DFT results

When the (100) surface of CoNi (Pnma) (8.5 Å film) is calculated with AM05, the work function is 4.71 eV.

We ran vdW-DF2 on the (100) surface of Pd₃Ti₂ (Cmcm, orthorhombic) (14.1 Å film) and found that its density of states within about 0.2 eV of the Fermi level is 1.262 states/eV per atom.

When a neutral vacancy on the Al sublattice (V_{Al}) (next to 8 Ru) in Al₃RhRu₂ (P4/mmm, tetragonal) (24-atom cell) is calculated with r2SCAN, the density of states within about 0.4 eV of the Fermi level is 0.730 states/eV per atom.

When the (100) surface of ordered W₀.₇₅Mo₀.₂₅ (I4/mmm, tetragonal) (8.9 Å film) is calculated with r2SCAN, the mean distance to the nearest neighbour is 2.676 Å, the distance between the film's outermost nuclei is 6.605 Å and the shortest distance between two atoms is 2.669 Å.